- Sc8P3S4 (No. 12), P-site Se (site 2 of 2), site fraction 1/6: PET-OMAD-S (machine-learned potential) energy of substitution -0.22 eV
- CaH12O6Cl2 (No. 150), neutral Cl vacancy, 42 atoms per supercell, pure elements as reference: AM05 formation energy 4.43 eV
- Y3Sn7 (No. 65): r2SCAN meta-GGA length of lattice vector a 4.381 Å, b lattice parameter 26.83 Å, unit cell dimension c 4.434 Å
- KPO2H2 (No. 15), neutral O vacancy, periodic cell with 24 atoms: r2SCAN+D3(BJ)-ATM theoretical largest spacing between adjacent energy levels near the Fermi level 4.112 eV, theoretical E_LUMO − E_HOMO 4.112 eV
- ferroelectric LiNbO3, Nb-site Ir, site fraction 1/8: DFT (PBEsol) net μ_spin per cell 2 μB, max. atomic spin moment m_s 0.865 μB
- SnGe3C (No. 8): BLYP (remark: doubtful: it includes the strain energy of another functional's geometry) ΔH_f 0.56 eV atom⁻¹
- TiSi2-type RuAl2, Al-site Co, site fraction 1/16: HSEsol (remark: doubtful: the moment doesn't fit the electron count, so bands are partly filled on this k-mesh) net μ_spin per cell 2.25 μB, max. atomic spin moment m_s 2.283 μB
- CoNi2Si6 (C2/m), As substituting for Si (4-fold site), 1 in 24: vdW-DF (remark: doubtful: the k-mesh, or the interpolation on it, may be too coarse) density of states N(E) averaged over approximately E_F ± 0.4 eV 0.218 states/eV per atom